First-principles data

- Ba2CoB2O6 (space group R-3m, rhombohedral): GGA-PBEsol (remark: doubtful: the average over energy may be far from the value at the Fermi level itself, and can even change the other way) electronic density of states near the Fermi level (within about 0.4 eV) 0.337 states/eV per atom
- AuCu3-type UIn3: TM (remark: not the ground state) net spin moment 0.67 Bohr magnetons per atom
- CaPdSn2 (space group Pnma, orthorhombic): GGA-PBEsol (remark: doubtful) electronic density of states near the Fermi level (within about 0.4 eV) 0.400 states/eV per atom
- CaSiH6 (space group R-3): HSE06 formation enthalpy -0.15 eV per atom
- Pb4CdS5 (space group I4/mmm, tetragonal): MACE-MPA-0 (machine-learned potential) formation enthalpy -0.52 eV per atom
- TaMo3Te8 (space group Imm2, orthorhombic): r2SCAN+rVV10 formation enthalpy -0.32 eV per atom
- FeCo6Ga3 (space group P21/m), +3% uniaxial strain along [100]: MACE-MPA-0 (machine-learned potential) elastic strain energy 6.332 meV per atom, longitudinal stress in uniaxial tension (+) or compression (−) 5.539 GPa
- BaAgPO4 (space group P-42c, tetragonal): vdW-DF-C09 mean atomic volume 19.3 Å³/atom
- ordered CdS0.25Se0.5Te0.25 (space group I-42m, tetragonal): SCAN0 calculated minimum direct band gap 2.298 eV
- YAgAl (space group Imm2, orthorhombic): GGA-PBEsol lowest zone-center optical phonon frequency (negative if imaginary) 70.62 cm^-1
- BaCo2Ge (space group P63/mmc, hexagonal), 6 GPa: TM (remark: doubtful) net spin moment 0.60 Bohr magnetons per atom
- FeZr2Ga2 (space group P4/mbm, tetragonal): r²SCAN theoretical density 7.089 g/cm^3, average nearest-neighbor distance ⟨dNN⟩ 2.607 Å, length of lattice vector a 6.656 Å, cell length c 3.995 Å, average distance from the Zr site to its 6 nearest neighbors 2.813 Å
- Hf6CoSe2 (space group P-62m, hexagonal): HSE06 electronic density of states near the Fermi level (within about 0.2 eV) 0.395 states/eV per atom, Voigt–Reuss–Hill shear modulus 81.98 GPa, Young's modulus (Voigt–Reuss–Hill average) 205.8 GPa, elastic modulus C11 234.7 GPa, elastic modulus C12 86.00 GPa, elastic modulus C13 94.68 GPa
- Sc4CAs2 (space group I4/mmm, tetragonal), at the lattice parameters of Sc4CSb2: HSEsol electronic density of states near the Fermi level (within about 0.2 eV) 0.732 states/eV per atom
- Cd3Y2O6 (space group R3m, rhombohedral), at the lattice parameters of Mg3Y2O6: GGA-PBEsol harmonic mean of the directional hole effective masses 0.781 m_e
- Mn4FePtCo4 (space group P4mm): MACE-MPA-0 (machine-learned potential) elastic modulus C44 135.7 GPa, Poisson's ratio from the Hill-averaged bulk and shear moduli 0.286, longitudinal sound velocity vl (polycrystalline) 5.195 km/s, transverse sound velocity vt of the polycrystalline aggregate 2.845 km/s, Debye temperature from elastic constants 410.0 K